First-principles data

Sn on Zn's site with added H near the interface of amorphous Al2O3 on ZnO(11-20), 2.3 Å into the ZnO from interface 1; DFT-HSE06 (remark: one site in one model); total spin magnetisation in charge state +2: 1 μB; max. Hirshfeld spin per atom (Sn, q = +2): 0.34 μB
N vacancy with added H and F near the interface of Si3N4 on Si(001), 0.1 Å into the Si from interface 1; DFT-HSE06 (remark: one site in one model); total spin magnetisation in charge state -1: 0.00 μB
V_Al near the Si<sub>3</sub>N<sub>4</sub>/Al<sub>0.25</sub>Ga<sub>0.75</sub>N interface on the polar faces of Al<sub>0.25</sub>Ga<sub>0.75</sub>N, 3.2 Å into the Al0.25Ga0.75N from interface 1, the metal face, (0001), of Al0.25Ga0.75N against Si3N4, at a site bonded to 4 N; DFT-HSE06 (remark: one site in one model; a broken-symmetry spin state); total spin magnetisation in charge state +1: 0.00 μB; shortest N···N separation across the vacancy, charge state +1: 3.60 angstrom; max. Hirshfeld spin per atom (N, q = +1): 0.77 μB
germanium vacancy close to the interface between SiO<sub>2</sub> and Si<sub>0.75</sub>Ge<sub>0.25</sub>(110) strained to the Si lattice constant, 8.7 Å into the Si0.75Ge0.25 from interface 1, at a site bonded to 2 Ge + 2 Si; DFT-HSE06 (remark: one site in one model); total spin magnetisation in charge state +2: 0.00 μB; shortest distance between neighbouring atoms across the vacancy, Si-Ge, charge state +2: 3.89 angstrom